DFT results

crystal & system & functional & remark & result \\
\hline
SiO2 on (001)-oriented Si (structure model 3) & Si dangling bond (backed by three Si, a centre of the Pb family) near the interface, distance from interface 1 into the Si: 0.9 Å & HSE06 & one site in one model; this method missed its lab check & 29Si isotropic hyperfine interaction at the main spin-bearing atom, charge state 0 -283.9 MHz \\
a C vacancy near the interface of SiO2 on the polar faces of 4H-SiC & 1.3 Å into the 4H-SiC from interface 1, the Si face, (0001), of 4H-SiC against SiO2, at a site bonded to 4 Si & HSE06 & one site in one model; this method missed its lab check & 29Si isotropic hyperfine interaction at the main spin-bearing atom, charge state -1 -453.1 MHz \\